amorphous Al<sub>2</sub>O<sub>3</sub> film surface with an areal OH density of 7.2/nm², reaction O-H* + MoCl5 → O-MoCl4* + HCl at a full inhibitor layer of methanethiol (bound by MeSH + OH* → CH3S* + H2O; 4.5 per nm²), less one molecule per cell,, A = 1.11 nm² per cell by rev-vdW-DF2//r2SCAN+rVV10 (remark: not checked against measurements; an unconfirmed saddle; one patch of a glass that a learned potential made; the slab has a lower form) => transition-state energy referenced to the reactants at infinite separation 0.50 eV, reaction barrier from the adsorbed state 2.03 eV, inhibitor-induced shift in transition-state energy (inhibited minus uninhibited surface, each at its best site) 1.51 eV
dried amorphous SiO<sub>2</sub> surface exposing strained Si sites (free OH density 1.4 nm⁻²), reaction MoO2Cl2 → MoO2Cl2* (in which the surface's O-Si bond parts) at a full inhibitor layer of aniline (bound by aniline → C6H6N* + H*; 1.4 per nm²), less one molecule per cell,, A = 1.45 nm² per cell by optB88-vdW//r2SCAN+rVV10 (remark: not checked against measurements; an unconfirmed saddle; one patch of a glass that a learned potential made; the slab has a lower form) => transition-state energy referenced to the reactants at infinite separation -0.59 eV, reaction barrier from the adsorbed state 0.32 eV
amorphous Ta2O5 with 4.7 OH per nm², reaction O-H* + Hf(NMe2)4 → O-Hf(NMe2)3* + HNMe2 (Hf(NMe2)4 = tetrakis(dimethylamido)hafnium) at a full inhibitor layer of aniline (bound by aniline + OH* → C6H6N* + H2O; 3.9 per nm²), less one molecule per cell,, 1.27 nm² cell by HSE06-D3(BJ)//r2SCAN+rVV10 (remark: not checked against measurements; from a constrained structure, not a true saddle; one patch of a glass that a learned potential made; the slab has a lower form; the top may be a constrained point on the way into the layer) => transition-state energy referenced to the reactants at infinite separation -0.74 eV
β-Si3N4(0001) with 6.0 OH and 6.0 NH per nm², reaction O-[C3H9Si]* + Hf(NMe2)4 → O-Hf(NMe2)3* + [C3H9Si]NMe2 (Hf(NMe2)4 = tetrakis(dimethylamido)hafnium) at a full inhibitor layer of (dimethylamino)trimethylsilane (bound by SiMe3(NMe2) + H* → SiC3H9* + C2H7N; 2.0 per nm²), 1.50 nm² cell by rev-vdW-DF2//r2SCAN+rVV10 (remark: not checked against measurements; from a constrained structure, not a true saddle; the slab has a lower form) => transition-state energy referenced to the reactants at infinite separation 2.07 eV, reaction barrier from the adsorbed state 2.53 eV
amorphous HfO2 with 6.7 OH per nm², reaction O-H* + HfI4 → O-HfI3* + HI at a full inhibitor layer of butanethiol (bound by BuSH + OH* → C4H9S* + H2O; 3.3 per nm²), less one molecule per cell,, 1.19 nm² cell by optB88-vdW//r2SCAN+rVV10 (remark: not checked against measurements; an unconfirmed saddle; one patch of a glass that a learned potential made) => transition-state energy referenced to the reactants at infinite separation -0.94 eV, reaction barrier from the adsorbed state 0.65 eV, inhibitor-induced shift in transition-state energy (inhibited minus uninhibited surface, each at its best site) 1.04 eV
bare Ru(0001), reaction MoCl5 → MoCl4* + Cl* at a full inhibitor layer of acetylacetone (enol) (bound by Hacac → C5H7O2* + ½ H2; 2.5 per nm²), 1.57 nm² cell by optB88-vdW//r2SCAN+rVV10 (remark: not checked against measurements; from a constrained structure, not a true saddle; its electronic state is in doubt; the inhibitors move aside, over an unknown barrier; the top may be a constrained point on the way into the layer) => transition-state energy referenced to the reactants at infinite separation -1.05 eV, inhibitor-induced shift in transition-state energy (inhibited minus uninhibited surface, each at its best site) 3.90 eV
clean (110) surface of tungsten, reaction Hf(NMe2)4 → Hf(NMe2)3* + NMe2* (Hf(NMe2)4 = tetrakis(dimethylamido)hafnium) at a full inhibitor layer of acetylacetone (enol) (bound by Hacac → C5H7O2* + ½ H2; 2.7 per nm²), A = 1.48 nm² per cell by rev-vdW-DF2//r2SCAN+rVV10 (remark: not checked against measurements; an unconfirmed saddle; the inhibitors move aside, over an unknown barrier) => transition-state energy referenced to the reactants at infinite separation 1.45 eV, reaction barrier from the adsorbed state 2.09 eV, inhibitor-induced shift in transition-state energy (inhibited minus uninhibited surface, each at its best site) 4.45 eV
clean (111) surface of copper, reaction Ru(EtCp)2 → C14H17Ru* + H* (by C-H scission; Ru(EtCp)2 = bis(ethylcyclopentadienyl)ruthenium) at a full inhibitor layer of butanethiol (bound by BuSH → C4H9S* + ½ H2; 6.1 per nm²), A = 1.48 nm² per cell by r2SCAN+rVV10 (remark: not checked against measurements; a surface atom is drawn up, over an unknown barrier; from a constrained structure, not a true saddle) => transition-state energy referenced to the reactants at infinite separation 3.06 eV, reaction barrier from the adsorbed state 3.50 eV, inhibitor-induced shift in transition-state energy (inhibited minus uninhibited surface, each at its best site) 3.10 eV
Si<sub>46</sub>N<sub>32</sub>C<sub>26</sub>H<sub>28</sub> model of a-SiCN:H at 21 at% H, reaction Si-C + NH3 → Si-NH2 + H-C of one molecule with one Si-C bond, single typical site: bond length 1.9 Å, Si under attack with 2 N and 2 C neighbors, departing C with 2 H and 2 Si neighbors and angles to the bond of 107°, 110° and 112° by PBE0-D3(BJ) on r2SCAN+rVV10 geometries (remark: barely checked against measurements; the glass is a bond-switching model; this glass's gap and easiest reactions may be those of defects; probably about 0.2 eV too low, to judge by coupled cluster on molecules; the highest of 2 saddles; a higher saddle may lie on the way) => saddle-point energy (isolated molecule + pristine glass taken as zero) 2.29 eV
clean (110) surface of molybdenum, reaction [C6H5O]* + MoCl5 → Cl* + [C6H5O]MoCl4* at a full inhibitor layer of phenol (bound by phenol → C6H5O* + ½ H2; 2.6 per nm²), A = 1.54 nm² per cell by r2SCAN+rVV10 (remark: not checked against measurements) => transition-state energy referenced to the reactants at infinite separation -0.94 eV, final-state energy with products adsorbed, relative to reactants at infinite separation -0.97 eV
clean (100)-oriented TiN surface, reaction TiCl4 → TiCl3* + Cl* at a full inhibitor layer of acetic acid (bound by AcOH → C2H3O2* + ½ H2; 5.6 per nm²), less one molecule per cell,, A = 1.78 nm² per cell by rev-vdW-DF2//r2SCAN+rVV10 (remark: not checked against measurements; from a constrained structure, not a true saddle) => transition-state energy referenced to the reactants at infinite separation -0.84 eV, reaction barrier from the adsorbed state 0.52 eV, inhibitor-induced shift in transition-state energy (inhibited minus uninhibited surface, each at its best site) 1.77 eV
wurtzite CoO(0001) with 5.7 bridging OH per nm² (a model of native cobalt oxide), reaction [C2H3O2]* + Ru(tmm)(CO)3 → [C2H3O2]Ru(tmm)(CO)2* + CO (Ru(tmm)(CO)3 = tricarbonyl(trimethylenemethane)ruthenium) at a full inhibitor layer of acetic acid (bound by AcOH + OH* → C2H3O2* + H2O; 5.7 per nm²), A = 1.40 nm² per cell by optB88-vdW//r2SCAN+rVV10 (remark: not checked against measurements; an unconfirmed saddle; this method nearly closes the oxide's gap) => transition-state energy referenced to the reactants at infinite separation 1.51 eV, reaction barrier from the adsorbed state 2.07 eV